Calculated properties

* the aqueous oxidation of the In-P bond of In(OH)2(H2O)-PH2 (a cluster model of InP) by H2O2, 3 further explicit waters, etchant at 1 mol/L, multistep oxidation: r²SCAN-D4/SMD//B3LYP-D4 (remark: this method missed its lab check; includes the metal's uptake of water; the metal may hold too few waters) ΔG(separated reactants → transition state 2) for forming the In–O bond at 25 °C -323.4 kJ/mol, Gibbs energy of the second intermediate relative to the separated reactants (with the bond whole and a new group other than water on the metal after the oxidant has split, 25 °C) -337.8 kJ/mol, free-energy change from the separated reactants to the third transition state at 25 °C (formation of the In-O bond and transfer of 2 H) -309.7 kJ/mol
* amorphous ternary oxide containing indium and zinc in a mole ratio of 2 to 1, O atom (bonded to 3 In and 1 Zn at 2.04 to 2.41 Å), quenched structure 7, no defects: LAK on r²SCAN geometries (remark: such values missed their lab check; a learned potential made the glass; the sign means little, as η is near 1) NQCC C_Q for ¹⁷O -3.12 MHz
* zinc blende GaAs in F-43m, no. 216, tantalum atom occupying a gallium lattice site, defect charge +1, spin moment 1 μB, phonon-electron scattering not included: r²SCAN + T-matrix and Boltzmann transport (remark: this method missed its lab check on dopants that give free carriers; the defect's scattering is probably a little low; leaves out scattering by the defect's spin or reorientation; the force constants are rough; sensitive to a small gap between the defect's levels) threshold defect concentration (10% decrease in lattice thermal conductivity κ_lat, 300 K) 4.1e+18 cm⁻³, threshold defect concentration (50% decrease in lattice thermal conductivity κ_lat, 300 K) 7.9e+19 cm⁻³
* a free-standing (101) film of 8 cation layers cut from polar orthorhombic (Pca21) HfO2, polar axis c, at +1.5% biaxial strain, bare: one-shot HSE06 on r²SCAN+rVV10 orbitals and geometries (remark: not checked against measurements; it may have no barrier to the lower form; only metastable; the k-mesh can miss a band edge) electron affinity (EA) based on the bulk conduction band edge, on the face with positive polarisation charge 0.44 eV, EA (bulk band edge, negative polar face) 2.05 eV
* amorphous InGaZnO4 of low density (5.24 g/cm³), O atom (neighbours Ga at 1.85 Å (which has 4 O), Zn at 1.93 Å (4 O), In at 2.17 Å (6 O); 3.27 Å from the defect) at an O vacancy (charge 0; the missing O was bonded to 1 Ga and 2 Zn; nearest metals Ga at 1.6 Å, Zn at 1.7 Å, Zn at 2.1 Å, Zn at 2.9 Å and Ga at 3.0 Å), 1 eV broadening, energy scale calibrated to ZnO's measured peak: r²SCAN with half a core hole (remark: such values missed their lab check; a learned potential made the glass; includes a lasting rearrangement of the glass) O K-edge absorption onset at a cross section of 0.25 Mb 531.72 eV, O K-edge absorption centroid position in the 528–548 eV window 538.79 eV, location of the 1st of 3 maxima in the O K-edge absorption cross-section 537.6 eV, O K-edge photoabsorption peak location (no. 2 of 3) 543.2 eV, energy of the 3rd of 3 peaks in the O K-edge XAS spectrum 545.4 eV
* thermal ALD of Rh on Rh(211) from Rh(CH2CHCHCH2)Cp, then O2, then H2, doses: 10 Pa for 2 s then 100 Pa for 10 s then 100 Pa for 10 s, with 5 s purges: a mean-field microkinetic model on RPBE//rev-vdW-DF2 (worse than guessing on published processes) (remark: this model missed its lab check; every site acts as a step edge in the model; the precursor already loosens a ligand as it lands; the model has no sink for the precursor's carbon, so any that stays limits growth; saturation is unsure, as dense layers rebuild the surface; no growth of Rh; that may be false, as this functional puts deposition too far uphill) net Rh GPC at 100 °C 0.063 atoms/nm²
* B absorbed interstitially just under the Si-terminated PtSi(011) surface, b < a < c setting, B coverage 1.3 nm⁻², lowest-energy site ≤ 2.37 Å deep: RPBE on rescaled rev-vdW-DF2 geometries (remark: the same calculation in rev-vdW-DF2 missed its lab check on pure metals; a host atom moved far off its site; reference state: metastable, as a structure with a displaced host atom lies lower) ΔE relative to on-surface B 0.52 eV
* α-AlF3(11-20), reaction Al* + F* + SiBr4(g) → AlBr* + SiFBr3(g) at a top Al atom (originally bonded to 5 F), 1.39 nm² cell: HSE06-D3(BJ)//r²SCAN+rVV10 (remark: not checked against measurements) reaction energy for uptake of the ligand -0.26 eV
* β-Si3N4(0001) with 6.0 NH2/nm² and 6.0 NH/nm², gain peak (mostly the bend of NH bonded to two B and Si) in the infrared difference spectrum (after less before, reacting groups only, field normal to the surface, 20 cm-1 line width) of the step N-H* + B2H6 → N-B2H5* + H2, lateral cell size 1.5 nm²: r²SCAN+rVV10 (remark: such values missed their lab check in r2SCAN+rVV10; the product may have lower forms) harmonic frequency ω 1366 1/cm
* 3C-SiC, native silicon interstitial, 3C polytype, charge 0, C2v symmetry, atom: the defect's Si, with 3 C and 4 Si as neighbours: DFT-r2SCAN maximum eigenvalue of the atom's 3×3 on-site Hessian block (all other atoms frozen) 42.3 eV/Å², second-largest eigenvalue of the single-atom Hessian (all other atoms frozen) 22.1 eV/Å², smallest eigenvalue of the on-site force-constant matrix with all other atoms held fixed 12.5 eV/Å²
* the gas-phase protolysis SiHCl2NH2 + NH3 → SiCl2(NH2)2 + H2: transition-state theory with Eckart tunneling on PBE0-D3(BJ)//ωB97X-D3(BJ) (remark: the same calculation in ωB97M-V missed its lab check on rates) base-10 logarithm of the limiting high-pressure rate constant k∞ in cm³ molecule⁻¹ s⁻¹ at 100 °C -30.0, base-10 logarithm of the limiting high-pressure rate constant k∞ in cm³ molecule⁻¹ s⁻¹ at 200 °C -26.8, base-10 logarithm of the limiting high-pressure rate constant k∞ in cm³ molecule⁻¹ s⁻¹ at 300 °C -24.7, base-10 logarithm of the limiting high-pressure rate constant k∞ in cm³ molecule⁻¹ s⁻¹ at 400 °C -23.1
* Si(110) with adsorbed H covering the rest of the surface, those unreacted Si-H bonds that were held in place (8 per cell) around the step Cl* + H* → HCl(g) (at two bonded surface atoms (Si-Cl and Si-H)), lateral cell size 1.3 nm²: finite-field PBEsol (remark: not checked against measurements; the product may have lower forms; each bond is taken as a local mode) ΣI_IR of their stretches (after the step, E ∥ surface normal) 57 km/mol